DFT results

With dielectric-dependent PBE0, we obtain for the amorphous Ta0.6Ti0.4O2.3–Si interface (remark: a learned potential made the glass; this method failed its lab check) a calculated insulator gap of 5.302 eV. With dielectric-dependent PBE0, we obtain for the amorphous Al0.8Y0.2O1.5–Ge interface (remark: a learned potential made the glass; this method failed its lab check) a calculated insulator gap of 6.892 eV. Calculations on the amorphous Ti0.9Al0.1O1.95–Ge interface with dielectric-dependent PBE0 (remark: a learned potential made the glass; this method failed its lab check) yield a calculated insulator gap of 4.754 eV. With dielectric-dependent PBE0, we obtain for amorphous Sc0.8Ti0.2O1.6 on GaN (remark: a learned potential made the glass) a calculated insulator gap of 5.537 eV. Calculations on amorphous Mg0.9Ta0.1O0.7N0.3 on InGaAs2 with dielectric-dependent PBE0 (remark: a learned potential made the glass; this method failed its lab check) yield a calculated insulator gap of 4.138 eV. Calculations on the amorphous Hf0.6Mg0.4O1.6–4H-SiC interface with dielectric-dependent PBE0 (remark: a learned potential made the glass) yield a calculated insulator gap of 6.239 eV. Calculations on the amorphous AlBO3–4H-SiC interface with dielectric-dependent PBE0 (remark: a learned potential made the glass) yield a calculated insulator gap of 8.483 eV. With dielectric-dependent PBE0, we obtain for amorphous Nb0.8Hf0.2O1.75N0.44 on GaN (remark: a learned potential made the glass) a calculated insulator gap of 3.789 eV. With dielectric-dependent PBE0, we obtain for the amorphous Hf0.6Tb0.4O1.8–1L-WSe2 interface (remark: a learned potential made the glass; this method failed its lab check; 4f levels left out) a calculated insulator gap of 6.016 eV. Calculations on the amorphous Hf0.8Be0.2O1.1N0.47–Si interface with dielectric-dependent PBE0 (remark: a learned potential made the glass; this method failed its lab check) yield a calculated insulator gap of 4.296 eV. With dielectric-dependent PBE0, we obtain for the amorphous Sr0.6Zn0.4O–1L-MoSe2 interface (remark: a learned potential made the glass; this method failed its lab check) a calculated insulator gap of 4.112 eV. Calculations on the amorphous AlO0.33N0.78–1L-MoSe2 interface with dielectric-dependent PBE0 (remark: a learned potential made the glass; this method failed its lab check) yield a calculated insulator gap of 4.363 eV. With dielectric-dependent PBE0, we obtain for the amorphous Ba0.6Ti0.4O1.4–4H-SiC interface (remark: a learned potential made the glass) a calculated insulator gap of 5.629 eV. With dielectric-dependent PBE0, we obtain for amorphous Si1O1.45N0.36 on Si3Ge (remark: a learned potential made the glass; this method failed its lab check) a calculated insulator gap of 7.397 eV. Calculations on the amorphous Al0.9Ge0.1O1.55–SiGe3 interface with dielectric-dependent PBE0 (remark: a learned potential made the glass; this method failed its lab check) yield a calculated insulator gap of 7.010 eV. With dielectric-dependent PBE0, we obtain for the amorphous SiO0.44N1.04–Ga2AsP interface (remark: a learned potential made the glass; this method failed its lab check) a calculated insulator gap of 5.788 eV. Calculations on the amorphous Al2Mg2O5–Si3Ge interface with dielectric-dependent PBE0 (remark: a learned potential made the glass; this method failed its lab check) yield a calculated insulator gap of 6.592 eV. Calculations on the amorphous Hf0.7Zr0.3O1.45N0.36–GaN interface with dielectric-dependent PBE0 (remark: a learned potential made the glass) yield a calculated insulator gap of 4.464 eV. With dielectric-dependent PBE0, we obtain for the amorphous Nb0.6Hf0.4O1.97N0.22–GaN interface (remark: a learned potential made the glass) a calculated insulator gap of 4.309 eV. With dielectric-dependent PBE0, we obtain for the amorphous Be2Pr2O5–GaN interface (remark: a learned potential made the glass; 4f levels left out) a calculated insulator gap of 5.930 eV. Calculations on the amorphous Ti0.6Hf0.4O1.45N0.36–4H-SiC interface with dielectric-dependent PBE0 (remark: a learned potential made the glass) yield a calculated insulator gap of 3.582 eV. With dielectric-dependent PBE0, we obtain for the amorphous P0.7Si0.3O2.01N0.22–GaN interface (remark: a learned potential made the glass) a calculated insulator gap of 8.864 eV. With dielectric-dependent PBE0, we obtain for amorphous Sc0.7Hf0.3O1.65 on monolayer WS2 (remark: a learned potential made the glass; this method failed its lab check) a calculated insulator gap of 5.968 eV. With dielectric-dependent PBE0, we obtain for the amorphous Ta0.7B0.3O2.2–4H-SiC interface (remark: a learned potential made the glass) a calculated insulator gap of 6.003 eV.